w-aluminum nitride, nitrogen vacancy, μ_tot(q = 0) = 1 μB, μ_tot(q = -1) = 0 μB | DFT-HSE06 (remark: the spin is unsure; such energies were too low in their lab check) | vertical absorption energy for exciting an electron from the defect at charge -1 to the conduction band: 1.67 eV | vertical PL energy, valence band hole captured by the defect at q = -1: 3.93 eV | vertical photoionisation energy for hole release from charge state 0: 5.58 eV
wurtzite gallium nitride (P63mc, hexagonal), hydrogen replacing nitrogen, μi = μi(pure element) for every species | r²SCAN with HSE06 band edges (remark: not checked against measurements) | midgap formation energy: 3.04 eV | defect charge state q (EF at midgap): 2 e
cubic molybdenum (Mo) (Im-3m, cubic), freestanding 1.42 nm thick membrane with (100) surface orientation, made, 9-layer slab at 300 K, current in the [011] direction | RPBE on rescaled r²SCAN geometries (remark: not checked against measurements) | Sharvin conductance per width GSh/W at a Fermi-level offset of -0.2 eV: 16.1 G₀/nm | Sharvin conductance per width GSh/W at a Fermi-level offset of -0.1 eV: 16.2 G₀/nm | Sharvin conductance per width GSh/W at a Fermi-level offset of +0.1 eV: 17.9 G₀/nm | Sharvin conductance per width GSh/W at a Fermi-level offset of +0.2 eV: 17.2 G₀/nm
4H-SiC(0001) surface with each outermost Si atom capped by a single H, reaction Si-H* + MoO2Cl2 → Si-MoO2Cl* + HCl, surface cell area 0.98 nm² | optB88-vdW//r²SCAN+rVV10 (remark: r2SCAN+rVV10 missed its lab check on barriers; a lower path may exist; on the hexagonally stacked one of this polytype's two terraces) | barrier height measured from the adsorbed state: 2.65 eV | ETS relative to the separated reactants: 2.26 eV
bare Si(100) in the p(2×2) buckled-dimer reconstruction, N atom (bonded to 3 C, and to Si of the surface) of intact adsorbed NMe3, adsorbed at an areal density of 0.85/nm² | PBEsol ΔSCF on r²SCAN+rVV10 geometries (remark: not checked against measurements) | core-level N 1s binding-energy shift (relative to N bonded to 3 C in gaseous NMe3): 1.47 eV
CCH2CH2C* → CCH2CHC* + H* on Ru(0001) | rev-vdW-DF2 (remark: this method missed its lab check) | Ea from the adsorbed reactant: 0.50 eV
N_O defect in a-Ga-Zn-O (Ga/Zn = 2/1), O site originally coordinated by two Ga at 1.82 and 1.84 Å and one Zn at 1.95 Å | HSE06 (relaxed in HSE06) (remark: a learned potential made the glass; not checked against measurements, and a related check on crystals missed; one site in one model) | (+1/0) charge transition level below the CBM: 1.51 eV | (0/−1) charge transition level below the CBM: 1.08 eV | (+1/−1) charge transition level above the VBM: 2.00 eV | (+1/0) charge transition level above the VBM: 1.78 eV | (0/−1) charge transition level above the VBM: 2.21 eV
gas-phase dissociative ionization e⁻ + InMe2(OtBu) → InMe(OtBu) + CH3⁺ + 2 e⁻ | B2GP-PLYP-D3(BJ)//ωB97X-D3(BJ) (remark: not checked against measurements) | thermochemical reaction threshold ΔE(0 K): 12.31 eV
ZrO2, tetragonal, S.G. P42/nmc, 6.25% of cation sites occupied by Ti, in-plane lattice fixed to the polar phase's (111) plane at +1% biaxial strain, most stable orientation of this phase, one Zr30Ti2O64 special quasirandom structure | r²SCAN+rVV10 | effective coordination number (ECN) of Ti: 4.7 | average bond distance of Ti to its bonded neighbors: 1.922 angstrom | effective coordination number (ECN) of Zr: 6.4 | average bond distance of Zr to its bonded neighbors: 2.140 angstrom | effective coordination number (ECN) of O: 3.1 | average bond distance of O to its bonded neighbors: 2.123 angstrom
TaC (Fm-3m), Co on Ta's site, rich limits set by the pure elements or spontaneous vacancies, ignoring other compounds | RPBE on r²SCAN geometries (remark: not checked against measurements) | Co impurity formation energy in the Ta-rich limit, referenced to bulk Co: 2.35 eV | Co impurity formation energy in the C-rich limit, referenced to bulk Co: 1.93 eV
AlHCl2* → AlHCl* + Cl* on Cu(111) | harmonic transition-state theory on RPBE//rev-vdW-DF2 | log10 of the forward rate constant in s⁻¹ at 200 °C: 7.7 | log10 of the forward rate constant in s⁻¹ at 300 °C: 8.6 | log10 of the forward rate constant in s⁻¹ at 400 °C: 9.1 | log10 of the reverse rate constant in s⁻¹ at 300 °C, per site at unit coverages: 11.8 | log10 of the reactive sticking probability at 300 °C: -2.8
peroxide O-O bond arising from self-trapping of holes (net charge +2) in low-density InGaZnO4 glass (ρ = 4.75 g·cm⁻³), mean across valence-band-edge sites, εF at the CBM, defect-free film as reference | DD-PBE0 (remark: a learned potential made the glass; not checked against measurements, and a related check on crystals missed) | E_form, charge state +2: 5.12 eV
[Mn(C2H4NO2)(H2O)4]+ in water, octahedral, sextet, ligand bound by 1 amine N and 1 carboxyl O; ligand, in any protonation state: glycinate | B3LYP-D4/C-PCM with 12 explicit outer waters | average Mn–O(carboxyl) bond length: 2.194 angstrom | average Mn–N(amino) bond distance: 2.256 angstrom | average Mn–OH₂ bond length: 2.241 angstrom | nHB donated to outer-shell waters: 9 | number of HOH···solute hydrogen bonds from the outer waters: 6
Ta_2 cluster on the clean wurtzite ZnO(10-10) surface, most stable isomer identified, with any surface reaction | rev-vdW-DF2 (remark: the same calculation in r2SCAN+rVV10 missed its lab check; it reacts with the surface, and a lower structure may well be missing) | cluster binding energy per atom vs. separated adatoms on the surface (positive = bound): 1.00 eV | excess energy per atom relative to the bulk metal: -0.89 eV | per-atom atomisation energy of the adsorbed cluster into gas-phase atoms, leaving the clean slab: 9.15 eV
the gas-phase reaction cyclo[C(CH3)(SiCl3)CHCHCHCH] → MeCp + SiCl3 | a collision-limit estimate on ωB97M(2)//PBE0-D3(BJ) with Lindemann falloff (remark: not checked against measurements) | log10 of the upper-bound rate coefficient in s⁻¹ (300 °C, 100 Pa N2 buffer gas): -7.7
gas-phase reaction Al(CH3CH(CH2)CH3)2Cl → Al(CH3CH(CH2)CH3)(CH3)Cl + CH3CHCH2 | r²SCAN-D4//PBE0-D3(BJ) (remark: the same calculation in ωB97M-V missed its lab check on main-group barriers) | single-step activation enthalpy at 298 K: 125.9 kJ/mol